| Compound | Symmetry | Theory | Average bond length from Ta to its 15 closest atoms [Å] | Average bond length from Nb to its 15 closest atoms [Å] |
|---|---|---|---|---|
| ordered Ta0.5Nb0.5MoIr2Si2 | Pm, monoclinic | PBEsol | 2.925 | 2.925 |